DFT results

substitutional lanthanum at the Hf site in the 180° polarization domain wall lying on (100) in Pca2_1 Hf0.5Zr0.5O2, tetragonal pattern unchanged across the wall, polar layers unshifted, cations ordered in alternating planes ⊥ c, charge q = -1, defect position (0, 0, 0) in nonpolar parent-cell coordinates, wall area 51 Å²/defect, non-crossing wall motion (each O stays in its own cation tetrahedron) by r²SCAN+rVV10 (remark: not checked against measurements; the fixed cell favours places midway through a step; depends on the cell's width; uncorrected for its images' field, which can attract the wall) → Ea for the wall step through the defect, easier direction 0.001 eV, Ea for the wall step through the defect, harder direction 0.001 eV, overall energy barrier for the domain wall to pass the defect, easier direction 0.388 eV, overall migration barrier of the domain wall past the defect in the harder direction 0.389 eV
substitutional yttrium at the Hf site in the 180° polarization domain wall lying on (010) in Pca2_1 Hf0.5Zr0.5O2, with the tetragonal pattern kept and the polar layers in register, cations ordered in planes that alternate along c, at -2% biaxial strain across the polar axis, charge -1, defect at (0, 0, 0) of the non-polar parent's cell, one defect per 53 Å² of wall, wall moving with oxygen staying in its cation tetrahedron by r²SCAN+rVV10 (remark: not checked against measurements; the periodic cell distorts the wall's potential step; a lower state, in which the wall leaves or distant rows reverse, isn't counted; corrected for a drift in the clean cell's energy; uncorrected for its images' field, which can attract the wall) → Ea for the wall step through the defect, easier direction 0.060 eV, Ea for the wall step through the defect, harder direction 0.326 eV
Sn in place of Nb at the 180° domain wall on (11-20) in R3c LiNbO3, the Y wall, charge -1, defect at (0, 0, 0) of the non-polar parent's rhombohedral cell, one defect per 82 Å² of wall by r²SCAN on r²SCAN+rVV10 geometries (remark: not checked against measurements; uncorrected for its images' field, which can attract the wall) → Ea for the wall step through the defect, easier direction 0.126 eV, Ea for the wall step through the defect, harder direction 0.127 eV, overall energy barrier for the domain wall to pass the defect, easier direction 0.359 eV, overall migration barrier of the domain wall past the defect in the harder direction 0.360 eV
substitutional Cr on the Al site at the 180° domain wall lying in the (10-10) plane of wurtzite AlN, zigzag-type IDB*, defect charge state 0, defect coverage of one per 93 Å² of wall, planar wall displacement by r²SCAN on r²SCAN+rVV10 geometries (remark: not checked against measurements) → Ea for the wall step through the defect, easier direction 2.824 eV, Ea for the wall step through the defect, harder direction 3.093 eV, overall energy barrier for the domain wall to pass the defect, easier direction 3.376 eV, overall migration barrier of the domain wall past the defect in the harder direction 3.377 eV, activation energy for motion of an equal area of pristine domain wall 3.110 eV
a vacancy of O at the 180° domain wall on (010) in polar orthorhombic (Pca21) HfO2, with the tetragonal pattern reversed and the polar layers in register, which is locally Pbca, charge +1, defect at (0.25, 0.75, 0.25) of the non-polar parent's cell, 3-fold O site, one defect per 53 Å² of wall, wall moving with oxygen crossing the cation plane by r²SCAN on r²SCAN+rVV10 geometries (remark: not checked against measurements; uncorrected for its images' field, which can attract the wall) → Ea for the wall step through the defect, easier direction 0.821 eV, Ea for the wall step through the defect, harder direction 0.917 eV, overall energy barrier for the domain wall to pass the defect, easier direction 1.012 eV, overall migration barrier of the domain wall past the defect in the harder direction 1.013 eV
polar orthorhombic Pca2₁ HfO2 with a proton bound to O at the 180° domain wall on (010), locally Pbca wall with tetragonal-mode reversal but no polar-layer shift, moving with O going through the metal plane, one q = +1 defect per 53 Å² of wall, located at (0.25, 0.75, 0.25) in the non-polar parent cell, 3-fold O site by LDA on r²SCAN+rVV10 geometries (remark: not checked against measurements; uncorrected for its images' field, which can attract the wall) → Ea for the wall step through the defect, easier direction 0.807 eV, Ea for the wall step through the defect, harder direction 0.842 eV, overall energy barrier for the domain wall to pass the defect, easier direction 0.936 eV, overall migration barrier of the domain wall past the defect in the harder direction 0.947 eV
substitutional silicon at the Hf site in the 180° polarization domain wall lying on (010) in Pca2_1 HfO2, with the tetragonal pattern reversed and the polar layers in register, which is locally Pbca, charge 0, defect at (0, 0, 0) of the non-polar parent's cell, one defect per 53 Å² of wall, wall moving with oxygen staying in its cation tetrahedron by LDA on r²SCAN+rVV10 geometries (remark: not checked against measurements) → Ea for the wall step through the defect, easier direction 1.389 eV, Ea for the wall step through the defect, harder direction 1.749 eV, overall energy barrier for the domain wall to pass the defect, easier direction 1.986 eV, overall migration barrier of the domain wall past the defect in the harder direction 1.986 eV, activation energy for motion of an equal area of pristine domain wall 1.975 eV
substitutional zirconium at the Hf site in the 180° polarization domain wall lying on (010) in Pca2_1 Hf0.5Zr0.5O2, X2^- mode changes sign across the DW, polar layers unshifted (locally Pbca), [001] layered cation ordering, q = 0, site (0, 0, 0) in the nonpolar reference cell, 1 defect/53 Å² of DW, DW motion by O shifts across the cation plane by LDA on r²SCAN+rVV10 geometries (remark: not checked against measurements) → Ea for the wall step through the defect, easier direction 0.764 eV, Ea for the wall step through the defect, harder direction 0.771 eV, overall energy barrier for the domain wall to pass the defect, easier direction 0.773 eV, overall migration barrier of the domain wall past the defect in the harder direction 0.774 eV, activation energy for motion of an equal area of pristine domain wall 0.766 eV